Sr2Rh2GeSi [P4mm], neutral Rh vacancy, 24-atom cell by r²SCAN → average outward relaxation of the first-neighbor shell around the defect -0.213 Å, maximum atomic displacement in the host lattice 0.296 Å
Ga3Cu3Se2Te4 [No. 9], neutral vacancy on the tellurium sublattice (V_{Te}) (site 4 of 4), supercell size: 24 atoms by r²SCAN → average outward relaxation of the first-neighbor shell around the defect -0.002 Å, maximum atomic displacement in the host lattice 0.694 Å
NiPt5GeSi2 [No. 5], neutral antisite silicon on the germanium sublattice (Si_{Ge}), supercell size: 36 atoms by r²SCAN → average outward relaxation of the first-neighbor shell around the defect -0.053 Å, maximum atomic displacement in the host lattice 0.065 Å
Zr8C3N4 [No. 12], neutral antisite carbon on the nitrogen sublattice (C_{N}) (site 3 of 3), supercell size: 30 atoms by r²SCAN → average outward relaxation of the first-neighbor shell around the defect -0.009 Å, maximum atomic displacement in the host lattice 0.018 Å